Computed values

Rb2MnICl3 (I4mm) by r2SCAN+U+rVV10 -> calculated minimum direct band gap 4.42 eV
CsNa2Pb2Cl7 (I4/mmm) by HSE06 hybrid DFT -> calculated minimum direct band gap 3.00 eV
CsMgAs (P213) by HSE06 hybrid DFT -> calculated minimum direct band gap 1.79 eV
SrRuF5 (C2/c) by r2SCAN meta-GGA -> calculated minimum direct band gap 0.70 eV
PbLu2O4 (Pnma) by r2SCAN meta-GGA -> calculated minimum direct band gap 3.07 eV
KIF4 (C2/m) by PBE0 -> calculated minimum direct band gap 5.34 eV, mass density 3.22 g/cc, energy relative to the most stable decomposition products -20 meV per atom
KTl2Ag3S3 (P21/m) by HSE06 hybrid DFT -> calculated minimum direct band gap 1.67 eV
Li3FeF6 (P-31c) by r2SCAN+U -> calculated minimum direct band gap 3.94 eV
BeMn4S5 (P3m1) by r2SCAN meta-GGA -> calculated minimum direct band gap 2.30 eV
NaLiO (C2/m) by HSE06 hybrid DFT -> calculated minimum direct band gap 4.50 eV
Mn3SeS2 (Immm) by HSE06 hybrid DFT -> calculated minimum direct band gap 2.86 eV, mass density 4.60 g/cc
α-Li3BO3 by r2SCAN+rVV10 -> calculated minimum direct band gap 6.13 eV
Na3FeO4 (I-42m) by r2SCAN+U -> calculated minimum direct band gap 0.85 eV
HgGaI3Br (P-1) by optB86b-vdW -> calculated minimum direct band gap 1.91 eV
Ge2HS4Cl (P1) by HSE06 hybrid DFT -> calculated minimum direct band gap 3.80 eV
Ba3LaSb3 (R3c) by HSE06 hybrid DFT -> calculated minimum direct band gap 1.13 eV